First-principles data

1. BiSbSe3, sheet, +0.75% biaxial strain in its plane: DFT (PBEsol) computed electronic band gap 0.54 eV
2. rhombohedral Cs2Tl2I3Cl3 (R3m, No. 160), under biaxial strain of +1% in the (0001) plane: SevenNet-l3i5 (machine-learned potential) atomic volume 43.6 Å³/atom
3. MgPbSn (Fmmm), on the lattice of AgPbSn: DFT-LDA computed electronic band gap 0.00 eV
4. rhombohedral indium vanadium carbide InVC2 (R3m, No. 160): DFT (PBE) atomic volume 14.2 Å³/atom